Simulation summary

Task: estimate the rev-vdW-DF2 with HSE06 band edges result for W on Al's site in InAl7N8 in Cm (an ordered alloy, on the 4b site with 4 N neighbours at a mean 1.90 Å, with the pure elements as reservoirs) (remark: not checked against measurements).
Answer: midgap formation energy 4.69 eV and most stable charge state with the Fermi level at midgap 2 e

Task: estimate the r²SCAN with HSE06 band edges result for a Cl interstitial ($\mathrm{Cl_{i}}$) in monoclinic B$_{4}$C (tetraboron carbide) in Cm (Δμ$_{i}$ = 0 for all elements, relative to the elemental phases) (remark: a lower state may be missing; not checked against measurements).
Answer: midgap formation energy 7.26 eV and most stable charge state with the Fermi level at midgap 1 e

Task: estimate the DFT-HSE06 result for a Ga-on-Ti substitution ($\mathrm{Ga_{Ti}}$) in tetragonal lead(II) titanate (Δμ$_{i}$ = 0 for all elements, relative to the elemental phases) (remark: a hybrid suits this metal reservoir poorly; not checked against measurements).
Answer: midgap formation energy 4.48 eV, most stable charge state with the Fermi level at midgap -1 e and ΔE$_{f}$(q = -1) with the Fermi energy at the VBM 6.06 eV

Q: What does DFT-HSE06 give for a Mg-on-Hf substitution ($\mathrm{Mg_{Hf}}$) in ferroelectric orthorhombic hafnium(IV) oxide (Δμ$_{i}$ = 0 for all elements, relative to the elemental phases) (remark: a hybrid suits this metal reservoir poorly; not checked against measurements)?
A: The midgap formation energy is 4.04 eV, the most stable charge state with the Fermi level at midgap is -2 e, the ΔE$_{f}$(q = +1) with the Fermi energy at the VBM is 6.61 eV, the ΔE$_{f}$(q = 0) with the Fermi energy at the VBM is 7.34 eV and the ΔE$_{f}$(q = -2) with the Fermi energy at the VBM is 10.12 eV.

Q: What does rev-vdW-DF2 with HSE06 band edges give for a C interstitial ($\mathrm{C_{i}}$) in zinc blende GeSi in F-43m (Δμ$_{i}$ = 0 for all elements, relative to the elemental phases) (remark: a lower state may be missing; not checked against measurements)?
A: The midgap formation energy is 3.80 eV and the most stable charge state with the Fermi level at midgap is 0.00 e.

Task: estimate the r²SCAN+rVV10 with HSE06 band edges result for a Re-on-W substitution ($\mathrm{Re_{W}}$) in 2H-tungsten(IV) selenide (Δμ$_{i}$ = 0 for all elements, relative to the elemental phases) (remark: not checked against measurements).
Answer: midgap formation energy 1.22 eV and most stable charge state with the Fermi level at midgap 1 e

Task: estimate the rev-vdW-DF2 with HSE06 band edges result for a P-on-Dy substitution ($\mathrm{P_{Dy}}$) in cubic Dy$_{2}$O$_{3}$ (dysprosium sesquioxide) in Ia-3 (8a site, 6-fold coordinated by O, average neighbour distance 2.28 Å, with elemental reservoirs) (remark: the guest's 4f shell is frozen; not checked against measurements).
Answer: midgap formation energy 6.00 eV and most stable charge state with the Fermi level at midgap 2 e

Q: What does r²SCAN+rVV10 with HSE06 band edges give for a Te-on-S substitution ($\mathrm{Te_{S}}$) in 3R-moly disulfide in R3m (3a site, 3-fold coordinated by Mo, average neighbour distance 2.40 Å, with elemental reservoirs) (remark: not converged with the cell's size; not checked against measurements)?
A: The midgap formation energy is 1.25 eV and the most stable charge state with the Fermi level at midgap is 0.00 e.

Task: estimate the r²SCAN+rVV10 with HSE06 band edges result for a W interstitial ($\mathrm{W_{i}}$) in cubic indium aluminum arsenide In$_{3}$AlAs$_{4}$ in P-43m (ordered compound, μ$_{i}$ set to the pure elements) (remark: a lower state may be missing; not checked against measurements).
Answer: midgap formation energy 4.90 eV and most stable charge state with the Fermi level at midgap 2 e

Q: What does rev-vdW-DF2 with HSE06 band edges give for interstitial Mg in rhombohedral Sb2Te3 in R-3m (with the pure elements as reservoirs) (remark: an unsure finite-size correction; a lower state may be missing; not checked against measurements)?
A: The midgap formation energy is -0.46 eV and the most stable charge state with the Fermi level at midgap is 2 e.

Q: What does r²SCAN with HSE06 band edges give for a Li interstitial ($\mathrm{Li_{i}}$) in sinoite (disilicon dinitride oxide) (Δμ$_{i}$ = 0 for all elements, relative to the elemental phases) (remark: a lower state may be missing; not checked against measurements)?
A: The midgap formation energy is -0.76 eV and the most stable charge state with the Fermi level at midgap is 1 e.

Q: What does DFT-HSE06 give for a Na-on-Zr substitution ($\mathrm{Na_{Zr}}$) in orthorhombic perovskite lead(II) zirconate in Pbam (Δμ$_{i}$ = 0 for all elements, relative to the elemental phases) (remark: a hybrid suits this metal reservoir poorly; not checked against measurements)?
A: The midgap formation energy is 6.58 eV, the most stable charge state with the Fermi level at midgap is -3 e, the ΔE$_{f}$(q = -1) with the Fermi energy at the VBM is 10.94 eV and the ΔE$_{f}$(q = -3) with the Fermi energy at the VBM is 12.40 eV.

Q: What does r²SCAN with HSE06 band edges give for a Co-on-Mg substitution ($\mathrm{Co_{Mg}}$) in cubic MgO (magnesium monoxide) in Fm-3m (Δμ$_{i}$ = 0 for all elements, relative to the elemental phases) (remark: not checked against measurements)?
A: The midgap formation energy is 3.74 eV and the most stable charge state with the Fermi level at midgap is 0.00 e.

Q: What does r²SCAN with HSE06 band edges give for Mg on Li's site in ferroelectric LiTaO3 in R3c (with the pure elements as reservoirs) (remark: not checked against measurements)?
A: The midgap formation energy is -1.80 eV and the most stable charge state with the Fermi level at midgap is 1 e.

Task: estimate the r²SCAN with HSE06 band edges result for a Sb-on-Sn substitution ($\mathrm{Sb_{Sn}}$) in inverse spinel dizinc stannate in P4$_{1}$22 (Δμ$_{i}$ = 0 for all elements, relative to the elemental phases) (remark: not checked against measurements).
Answer: midgap formation energy -0.13 eV and most stable charge state with the Fermi level at midgap 1 e

Task: estimate the DFT-HSE06 result for a Pd-on-Zr substitution ($\mathrm{Pd_{Zr}}$) in ferroelectric orthorhombic zirconium(IV) oxide (Δμ$_{i}$ = 0 for all elements, relative to the elemental phases) (remark: a hybrid suits this metal reservoir poorly; not checked against measurements).
Answer: midgap formation energy 10.25 eV, most stable charge state with the Fermi level at midgap -2 e, ΔE$_{f}$(q = +2) with the Fermi energy at the VBM 9.41 eV, ΔE$_{f}$(q = +1) with the Fermi energy at the VBM 10.21 eV, ΔE$_{f}$(q = 0) with the Fermi energy at the VBM 11.09 eV and ΔE$_{f}$(q = -1) with the Fermi energy at the VBM 13.10 eV

Q: What does rev-vdW-DF2 with HSE06 band edges give for P on Ti's site in anatase TiO2 in I41/amd (with the pure elements as reservoirs) (remark: not checked against measurements)?
A: The midgap formation energy is 3.39 eV and the most stable charge state with the Fermi level at midgap is 1 e.

Q: What does DFT-HSE06 give for a Sn-on-Zn substitution ($\mathrm{Sn_{Zn}}$) in rhombohedral ZnInGaO$_{4}$ (IGZO) in R3m (Δμ$_{i}$ = 0 for all elements, relative to the elemental phases) (remark: not checked against measurements)?
A: The midgap formation energy is -1.21 eV, the most stable charge state with the Fermi level at midgap is 2 e and the ΔE$_{f}$(q = +2) with the Fermi energy at the VBM is -4.25 eV.

Task: estimate the r²SCAN with HSE06 band edges result for a Cr-on-Si substitution ($\mathrm{Cr_{Si}}$) in 3C-carborundum in F-43m (Δμ$_{i}$ = 0 for all elements, relative to the elemental phases) (remark: not checked against measurements).
Answer: midgap formation energy 2.36 eV and most stable charge state with the Fermi level at midgap 0.00 e

Task: estimate the DFT-HSE06 result for an Al interstitial ($\mathrm{Al_{i}}$) in A-type lanthanum sesquioxide (Δμ$_{i}$ = 0 for all elements, relative to the elemental phases) (remark: a lower state may be missing; not checked against measurements).
Answer: midgap formation energy -0.46 eV, most stable charge state with the Fermi level at midgap 3 e and ΔE$_{f}$(q = +3) with the Fermi energy at the VBM -8.37 eV

Task: estimate the DFT-HSE06 result for interstitial Ar in zinc-blende InAs in F-43m (with the pure elements as reservoirs) (remark: a lower state may be missing; not checked against measurements).
Answer: midgap formation energy 3.47 eV, most stable charge state with the Fermi level at midgap 0.00 e and ΔE$_{f}$(q = 0) with the Fermi energy at the VBM 3.47 eV

Q: What does rev-vdW-DF2 with HSE06 band edges give for a Sr-on-Zn substitution ($\mathrm{Sr_{Zn}}$) in wurtzite zinc monoxide in P6$_{3}$mc (Δμ$_{i}$ = 0 for all elements, relative to the elemental phases) (remark: not converged with the cell's size; not checked against measurements)?
A: The midgap formation energy is -1.71 eV and the most stable charge state with the Fermi level at midgap is 0.00 e.

Q: What does rev-vdW-DF2 with HSE06 band edges give for an In-on-Mg substitution ($\mathrm{In_{Mg}}$) in magnesium aluminium oxide spinel (Δμ$_{i}$ = 0 for all elements, relative to the elemental phases) (remark: not checked against measurements)?
A: The midgap formation energy is 3.72 eV and the most stable charge state with the Fermi level at midgap is 1 e.

Q: What does rev-vdW-DF2 with HSE06 band edges give for S on Si's site in FeSi-type RuSi in P213 (with the pure elements as reservoirs) (remark: an unsure finite-size correction; not checked against measurements)?
A: The midgap formation energy is 1.79 eV and the most stable charge state with the Fermi level at midgap is 2 e.